[r2SCAN+rVV10] La6BiSb2As3 (C2/m): As 4s partial density of states at the Fermi level per eV per As atom = 0.00, As 4p partial density of states at the Fermi level per eV per As atom = 0.037
[r2SCAN meta-GGA] V₃Mo₂Cr (Cmmm): V 3d partial density of states at the Fermi level per eV per V atom = 0.75, Mo 4d partial density of states at the Fermi level per eV per Mo atom = 0.53, Cr 3d partial density of states at the Fermi level per eV per Cr atom = 0.64
[r2SCAN meta-GGA] Nb₃AuC (Cmcm): Nb 4d partial density of states at the Fermi level per eV per Nb atom = 0.95, Au 5d partial density of states at the Fermi level per eV per Au atom = 0.19, C 2p partial density of states at the Fermi level per eV per C atom = 0.061
[r2SCAN meta-GGA] ZnIn₁₂Bi₃ (P4/mmm): Zn 3d partial density of states at the Fermi level per eV per Zn atom = 0.004, In 5s partial density of states at the Fermi level per eV per In atom = 0.13, In 5p partial density of states at the Fermi level per eV per In atom = 0.29, Bi 6s partial density of states at the Fermi level per eV per Bi atom = 0.057, Bi 6p partial density of states at the Fermi level per eV per Bi atom = 0.44
[r2SCAN meta-GGA] Sm₂InGe₂ (P4/mbm): Sm 5d partial density of states at the Fermi level per eV per Sm atom = 0.51, In 5s partial density of states at the Fermi level per eV per In atom = 0.25, In 5p partial density of states at the Fermi level per eV per In atom = 0.21, Ge 4s partial density of states at the Fermi level per eV per Ge atom = 0.059, Ge 4p partial density of states at the Fermi level per eV per Ge atom = 0.20
[r2SCAN+U+rVV10] AgNiBr₄ (P2/m): Ag 4d partial density of states at the Fermi level per eV per Ag atom = 0.69, Ni 3d partial density of states at the Fermi level per eV per Ni atom = 0.022, Br 4p partial density of states at the Fermi level per eV per Br atom = 0.48
[r2SCAN meta-GGA] Mo₄InAlC₂ (P6̄m2): Mo 4d partial density of states at the Fermi level per eV per Mo atom = 0.85, In 5s partial density of states at the Fermi level per eV per In atom = 0.14, In 5p partial density of states at the Fermi level per eV per In atom = 0.16, Al 3p partial density of states at the Fermi level per eV per Al atom = 0.14, C 2p partial density of states at the Fermi level per eV per C atom = 0.12
[r2SCAN meta-GGA] Nb2MnFe3 (R-3m): Nb 4d partial density of states at the Fermi level per eV per Nb atom = 0.83, Mn 3d partial density of states at the Fermi level per eV per Mn atom = 0.80, Fe 3d partial density of states at the Fermi level per eV per Fe atom = 0.50
[r2SCAN meta-GGA] VIr₅ (Cmmm): V 3d partial density of states at the Fermi level per eV per V atom = 0.43, Ir 5d partial density of states at the Fermi level per eV per Ir atom = 0.55
[r2SCAN meta-GGA] HfNbC₂ (P4/mmm): Hf 5d partial density of states at the Fermi level per eV per Hf atom = 0.25, Nb 4d partial density of states at the Fermi level per eV per Nb atom = 0.52, C 2p partial density of states at the Fermi level per eV per C atom = 0.16
[r2SCAN+rVV10] Ba7AuBi2O2 (I4/mmm): Ba 5d partial density of states at the Fermi level per eV per Ba atom = 0.080, Au 5d partial density of states at the Fermi level per eV per Au atom = 0.008, Bi 6s partial density of states at the Fermi level per eV per Bi atom = 0.00, Bi 6p partial density of states at the Fermi level per eV per Bi atom = 0.009, O 2p partial density of states at the Fermi level per eV per O atom = 0.001
[r2SCAN meta-GGA] NiRh₃B₃ (R3̄): Ni 3d partial density of states at the Fermi level per eV per Ni atom = 0.26, Rh 4d partial density of states at the Fermi level per eV per Rh atom = 0.44, B 2p partial density of states at the Fermi level per eV per B atom = 0.13
[r2SCAN meta-GGA] Sc₃Pd₄Ga₂ (C2/m): Sc 3d partial density of states at the Fermi level per eV per Sc atom = 0.62, Pd 4d partial density of states at the Fermi level per eV per Pd atom = 0.17, Ga 4s partial density of states at the Fermi level per eV per Ga atom = 0.023, Ga 4p partial density of states at the Fermi level per eV per Ga atom = 0.50
[r2SCAN meta-GGA] Zr₄AgC₃ (P6₃/mmc): Zr 4d partial density of states at the Fermi level per eV per Zr atom = 0.55, Ag 4d partial density of states at the Fermi level per eV per Ag atom = 0.062, C 2p partial density of states at the Fermi level per eV per C atom = 0.075
[r2SCAN meta-GGA] Sc₂Zn₁₅Al₂ (R3̄m): Sc 3d partial density of states at the Fermi level per eV per Sc atom = 0.64, Zn 3d partial density of states at the Fermi level per eV per Zn atom = 0.005, Al 3p partial density of states at the Fermi level per eV per Al atom = 0.16
[r2SCAN meta-GGA] Sc₄NiGa (P2₁/m): Sc 3d partial density of states at the Fermi level per eV per Sc atom = 0.83, Ni 3d partial density of states at the Fermi level per eV per Ni atom = 0.32, Ga 4s partial density of states at the Fermi level per eV per Ga atom = 0.013, Ga 4p partial density of states at the Fermi level per eV per Ga atom = 0.28